Computed values

DFT (r2SCAN) run on Sc2Ni2In in P4/mbm finished: phonon energy below which half of the resistivity at 77 K lies = 14 meV
DFT (r2SCAN) run on Zr5Si3N in P63/mcm finished: phonon energy below which half of the resistivity at 77 K lies = 9.7 meV
DFT (r2SCAN) run on CaRuAsF in P4/nmm finished: phonon energy below which half of the resistivity at 77 K lies = 11 meV
DFT (r2SCAN) run on B2 AlSc in Pm-3m, No. 221 finished: phonon energy below which half of the resistivity at 77 K lies = 16 meV
DFT (r2SCAN) run on Nb5Ge3 in I4/mcm, No. 140 finished: phonon energy below which half of the resistivity at 77 K lies = 18 meV
DFT (r2SCAN) run on PdRhO2 in R-3m finished: phonon energy below which half of the resistivity at 77 K lies = 12 meV
DFT (r2SCAN) run on Cu4CaP2 in P42/mnm, No. 136 finished: phonon energy below which half of the resistivity at 77 K lies = 14 meV
DFT (PBEsol) run on Ti3P-type Nb3Si in P42/n, No. 86 finished: phonon energy below which half of the resistivity at 77 K lies = 16 meV
PBEsol with spin–orbit coupling run on IrZr3Sc3Te2 in P-62m, No. 189 finished: phonon energy below which half of the resistivity at 77 K lies = 7.5 meV
PBEsol with spin–orbit coupling run on ordered Ta0.5Nb0.5Pt in Cmmm, No. 65 finished: phonon energy below which half of the resistivity at 77 K lies = 15 meV
DFT (r2SCAN) run on Cu4KSe3 in P4/mmm, No. 123 finished: phonon energy below which half of the resistivity at 77 K lies = 5.0 meV
DFT (r2SCAN) run on ZrNiAl-type AlPdY finished: phonon energy below which half of the resistivity at 77 K lies = 11 meV
DFT (r2SCAN) run on beta1-ZnNi finished: phonon energy below which half of the resistivity at 77 K lies = 15 meV
DFT (r2SCAN) run on ruthenium(VI) oxide in P6322, No. 182 finished: phonon energy below which half of the resistivity at 77 K lies = 21 meV
DFT (r2SCAN) run on RuMo3Nb4 in Pmmm, No. 47 finished: phonon energy below which half of the resistivity at 77 K lies = 21 meV
DFT (r2SCAN) run on GaHf2Sb3 in P-4m2, No. 115 finished: phonon energy below which half of the resistivity at 77 K lies = 13 meV
PBEsol with spin–orbit coupling run on L12 lanthanum tristannide in Pm-3m, No. 221 finished: phonon energy below which half of the resistivity at 77 K lies = 8.2 meV
PBEsol with spin–orbit coupling run on InHfAu2 in Fm-3m, No. 225 finished: phonon energy below which half of the resistivity at 77 K lies = 5.5 meV
DFT (r2SCAN) run on Zn11Pr3 in Immm, No. 71 finished: phonon energy below which half of the resistivity at 77 K lies = 9.2 meV
DFT (r2SCAN) run on C40 NbSi2 in P6222 finished: phonon energy below which half of the resistivity at 77 K lies = 23 meV
DFT (r2SCAN) run on Sn2AgLi2 in I41/amd, No. 141 finished: phonon energy below which half of the resistivity at 77 K lies = 9.0 meV
DFT (PBEsol) run on Ni12Ca2As7 in P-6, No. 174 finished: phonon energy below which half of the resistivity at 77 K lies = 12 meV
DFT (r2SCAN) run on Hf4Al3 in P6/mmm finished: phonon energy below which half of the resistivity at 77 K lies = 14 meV
DFT (PBEsol) run on Cu8BaAs4 in I4/m, No. 87 finished: phonon energy below which half of the resistivity at 77 K lies = 11 meV
DFT (r2SCAN) run on LaNi2Si in R-3m finished: phonon energy below which half of the resistivity at 77 K lies = 12 meV
DFT (r2SCAN) run on Zr3Ga5 in Cmcm finished: phonon energy below which half of the resistivity at 77 K lies = 14 meV
DFT (r2SCAN) run on CoTh in Cmcm, No. 63 finished: phonon energy below which half of the resistivity at 77 K lies = 8.8 meV
PBEsol with spin–orbit coupling run on HfZrAl4 in F-43m finished: phonon energy below which half of the resistivity at 77 K lies = 17 meV
DFT (r2SCAN) run on AlV4C3 MAX phase in P63/mmc, No. 194 finished: phonon energy below which half of the resistivity at 77 K lies = 29 meV
DFT (r2SCAN) run on Cu2RhZr in I4/mmm, No. 139 finished: phonon energy below which half of the resistivity at 77 K lies = 13 meV
PBEsol with spin–orbit coupling run on Sn2Ru in I4/mcm, No. 140 finished: phonon energy below which half of the resistivity at 77 K lies = 8.9 meV
DFT (r2SCAN) run on Au2PtMg3 in P4/mmm, No. 123 finished: phonon energy below which half of the resistivity at 77 K lies = 7.1 meV